We ran HSE06 on r2SCAN geometries on an O atom (bonded to 4 Zn; 3.85 Å from the defect) at interstitial H (charge +1; as a hydroxyl; nearest metals Ga at 2.4 Å, Zn at 2.5 Å, In at 2.9 Å, Zn at 2.9 Å and Zn at 3.0 Å) in amorphous InGaZnO4 of low density (5.24 g/cm³) (remark: such values missed their lab check; a learned potential made the glass; includes a lasting rearrangement of the glass) and found that its ¹⁷O C_Q is 1.19 MHz.